Computed values

Formula  Space group  System  experiment  Functional  Remark  Result
Bi1 S4 Tl1  Ibca, no. 73  temperature: 900, bands: hse06, carriers: electrons, doping: 19  -  phonons at Γ and the response to a field (r2SCAN+rVV10)  -  static relative permittivity supplied to AMSET 39.4; effective polar phonon energy 20 meV
Cr12 Cs5 Ni8 O48 Tl3  R3, no. 146  -  -  r2SCAN+U  -  B$_0$ 55 GPa
Cd2 Mg2 S3 Se1  R3m, no. 160  -  -  DFT (r2SCAN)  -  magnetization M 0.00 μ_B/atom
Al2 As2 Mo1 S2  R3m, no. 160  -  -  DFT (r2SCAN)  without LO-TO splitting  highest optical phonon frequency at Γ 498 cm^-1
Br9 Mg1 Rb3 Ti1  P$\bar{3}$1m, no. 162  -  -  r2SCAN with independent particles and HSE06's gap, where absorption reaches 1 per μm  -  threshold energy hν for an absorption coefficient of 1 per micron 2.87 eV
Fe2Pt2O7  C2/c  -  -  r2SCAN+U  -  enthalpy of formation -1.10 eV per atom
Ce1 O16 Th7  Fm$\bar{3}$m, no. 225  temperature: 300  -  DFT (r2SCAN)  -  c-axis κ$_{lat}$ at 300 K from first-principles Boltzmann transport (r²SCAN) 10.40 W m⁻¹ K⁻¹
B2 O6 V3  Pnnm, no. 58  temperature: 300  -  Boltzmann equation in r2SCAN+U  without scattering by spins  isotropically averaged lattice contribution to the thermal conductivity at 300 K (DFT+U, r2SCAN functional) 17.0 W m⁻¹ K⁻¹; lattice thermal conductivity along the least conductive direction at 300 K (BTE, r2SCAN+U) 16.01 W m⁻¹ K⁻¹; lattice thermal conductivity anisotropy κ$_{max}$/κ$_{min}$ at 300 K (r2SCAN+U, BTE) 1.14
Mg3 O4 Zn1  Cm, no. 8  -  -  the Bethe-Salpeter equation (on r2SCAN's bands)  -  Bethe-Salpeter binding energy E$_b$ of the first singlet exciton 0.489 eV; oscillator strength f of the lowest-energy bright exciton, maximized over light polarization 1.9 per nm³; total oscillator strength of the lowest bright exciton 0.62 per nm³; energy spacing from the lowest singlet exciton (S$_1$) to the first nondark one 0.000 meV; energy of the first bright exciton relative to the lowest singlet exciton 0.000 meV
(211)-oriented Al1 Ge1 La1 O6 Sr1 surface  F$\bar{4}$3m, no. 216  same facet, different termination  -  DFT (r2SCAN)  may be polar  surface energy γ 2.31 J/m²
Ti2PoO6  P-1  -  -  r2SCANh  -  magnetization M 0.00 μ_B/atom
Ca1 O4 V2  Fddd, no. 70  -  -  r2SCAN+U  -  ρ$_{calc}$ 4.07 g/cm^3; energy above the lowest-energy combination of other phases 77 meV atom⁻¹
magnesium aluminum oxide (MgAl$_2$O$_4$)  Imma, no. 74  -  MgAl2O4 (spinel, Fd-3m): formation enthalpy -549.5 kcal/mol, or -3.404 eV/atom (298.15 K, activity-corrected Al-Mg melt equilibrium)  r2SCANh  -  enthalpy of formation -3.24 eV per atom
C3 N1 Ta6  R3, no. 146  -  -  r2SCAN, intrinsic part, bands filled at 300 K  -  r2SCAN spin Hall conductivity with spin polarization parallel to the spin current 348 ħ/e S/cm; spin Hall conductivity σ$_{SH}$ from the r2SCAN meta-GGA -666 ħ/e S/cm
Cs1 Cu3 S3  Pm$\bar{3}$n, no. 223  -  -  DFT (r2SCAN)  -  spectral width of the transparent region above the lowest plasmon frequency 0.00 eV; energy width of the hyperbolic regime 0.00 eV; CIELAB chroma 16; lightness L* 32; color coordinate a* 7; yellowness (b*) -15
arsenic(III) sulfide (As$_2$S$_3$)  P$\bar{3}$m1, no. 164  -  As2S3 (orpiment, P21/c): density 3.49 g/cm³ (from X-ray cell); As2S3 (phase not stated): cohesive energy 3.32 eV per atom (heats of formation)  r2SCAN+rVV10  -  ρ$_{calc}$ 3.98 g/cm^3; energy above the lowest-energy combination of other phases 102 meV atom⁻¹; cohesive energy 3.14 eV per atom
lead bromofluoride (PbBrF)  Pnma, no. 62  (001) face  -  DFT (r2SCAN)  -  surface energy γ 0.25 J/m²
Cd1 Te2  Pnnm, no. 58  -  -  r2SCAN+rVV10  -  ρ$_{calc}$ 6.40 g/cm^3; energy above the lowest-energy combination of other phases 85 meV atom⁻¹; cohesive energy 2.35 eV per atom
FeAlBP3O12  P63  -  -  r2SCAN+U  -  volume 11.1 A^3/atom
Ag4 Zn1  Pnma, no. 62  -  -  DFT (r2SCAN)  -  enthalpy of formation -0.01 eV per atom
Ag2HgSnS4  I-42m  (001) surface  -  r2SCAN+rVV10  -  surface energy γ 0.39 J/m²
Cu4 Ge3 O8  R$\bar{3}$m, no. 166  temperature: 600, doping: 21  -  r2SCAN's bands with HSE06's correction to the gap (with spin-orbit coupling)  -  computed band gap with SOC (negative for band overlap) 2.03 eV
VRu  P4/nmm  -  -  G0W0@r2SCAN  -  G0W0 electron lifetime at 2 eV 6.2 fs; mean free path for inelastic scattering of 2 eV electrons at the G0W0 level 1.5 nm; mean free path for inelastic scattering of 5 eV electrons at the G0W0 level 1.3 nm; G0W0 quasiparticle lifetime of holes 2 eV below the Fermi level 8.2 fs; hot-hole inelastic mean free path λ$_h$ at 2 eV from one-shot GW 2.7 nm
Bi1 Se3 Si1  R$\bar{3}$, no. 148  -  -  r2SCAN+rVV10  -  B$_0$ 28 GPa
O4 Sb1 Sc1  Pnc2, no. 30  -  -  r2SCAN, at 300 K with vibrations  -  r2SCAN volume at 300 K including vibrational effects 11.70 A^3/atom
Bi1 Na3 Se3  P2$_1$3, no. 198  -  -  DD-r2SCANH with spin-orbit coupling  -  E$_g$^dir − E$_g$ (DD-r2SCANH) 0.10 eV
Be7SnTe8  P3m1  temperature: 300  -  r2SCAN+rVV10  -  c-axis κ$_{lat}$ at 300 K from first-principles Boltzmann transport (r²SCAN) 2.64 W m⁻¹ K⁻¹
Ag2 Cd1 S1 Si1 Te3  Cm, no. 8  -  -  r2SCAN+rVV10  -  enthalpy of formation -0.26 eV per atom
Ca1 Ge3 Si4  P$\bar{3}$m1, no. 164  -  -  DFT (r2SCAN)  -  computed band gap E$_g$ 0.09 eV
Ho3 Nb1 O7  P2$_1$/c, no. 14  -  -  DFT (PBEsol)  -  volume 13.2 A^3/atom
Nb1 O4 Ti1  I4$_1$md, no. 109  -  -  DFT (r2SCAN)  -  magnetization M 0.17 μ_B/atom
(501)-oriented Be2 Ga2 O5 surface  Ima2, no. 46  -  -  DFT (PBEsol)  -  surface energy γ 1.08 J/m²